gamma-manganese dioxide (space group C2/m)
functional: r²SCAN+U
magnetic polarization J: 0.40 T

triclinic Ba2PuO5(OH) (space group P1)
functional: DFT-r2SCAN
magnetic polarization J: 0.073 T

triclinic C22H16CoN14S2 (space group P-1)
functional: r²SCAN+rVV10
magnetic polarization J: 0.061 T

orthorhombic V2CrGa (space group Ama2)
functional: DFT-r2SCAN
magnetic polarization J: 0.11 T
spin polarization of the density of states at the Fermi level: -6 %

monoclinic Ba6Bi2PTe (space group P21/c)
functional: r²SCAN+rVV10
magnetic polarization J: 0.025 T
spin polarization of the density of states at the Fermi level: 88 %

C10H11Br2CuNO5S (space group P-1)
functional: r²SCAN+rVV10
magnetic polarization J: 0.035 T

Cs2Ac2NpS6 (space group C2/m)
functional: r²SCAN+rVV10
magnetic polarization J: 0.089 T

trigonal CsMnInCl6 (space group P312)
functional: r²SCAN+U+rVV10
magnetic polarization J: 0.20 T